indium monophosphide, biaxially strained by -1% in the (110) plane by DFT-PBEsol -> strain energy 2.085 meV per atom, direction-averaged in-plane stress σ_ip (positive for tension) -1.304 GPa
Y2In [P63/mmc], -1.2% uniaxial strain along [1-100] by hybrid DFT (HSE06) (remark: without LO-TO splitting) -> highest-frequency Γ mode without LO–TO splitting 172 1/cm
CaPtH4 [Immm] by DFT (r2SCAN) -> electron effective mass 0.27 m0
BaHfAs2 [R-3m] by AM05 -> density of states within about 0.2 eV of the Fermi energy 0.185 states/eV per atom, average band velocity magnitude at E_F 5.519 10⁵ m/s
Au2AgSn [I-4m2] by DFT (r2SCAN) -> electrical resistivity at 300 K 15.5 micro-ohm cm
CaAuAgIn [F-43m] by hybrid DFT (HSE06) -> density of states within about 0.2 eV of the Fermi energy 0.341 states/eV per atom, average band velocity magnitude at E_F 10.58 10⁵ m/s, G_VRH 18.35 GPa, VRH-averaged elastic modulus E 50.02 GPa, C11 77.50 GPa, C12 52.46 GPa
SnPbGe2Te6 [P312], -1% biaxial strain in the (0001) plane by rVV10 (remark: without LO-TO splitting) -> highest-frequency Γ mode without LO–TO splitting 244 1/cm
NbNiGe [P63mc], in the unit cell of ZrNiGe by r2SCAN+rVV10 -> density of states within about 0.2 eV of the Fermi energy 0.604 states/eV per atom
Hf3MoSi2 [P2/m] by optB88-vdW (remark: doubtful: the average over energy may be far from the value at the Fermi level itself, and can even change the other way) -> density of states within about 0.4 eV of the Fermi energy 0.570 states/eV per atom
Sc2Ni3Rh3B4 [Cmmm] by r2SCAN-L (remark: doubtful: the cell and its end members may not have kept one structure) -> ScRh3B2–ScNi3B2 mixing energy (P6/mmm endmembers as reference) 15.10 meV per atom
chalcopyrite cadmium germanium diarsenide [I-42d], [001]–[110] shear strain: +2.4% by DFT-PBEsol -> lowest optical phonon frequency at Γ (imaginary shown as negative) 41.24 1/cm
SrCa3S4 [P4/mmm], +0.75% [110] uniaxial strain by DFT-PBEsol (remark: without LO-TO splitting) -> highest-frequency Γ mode without LO–TO splitting 286 1/cm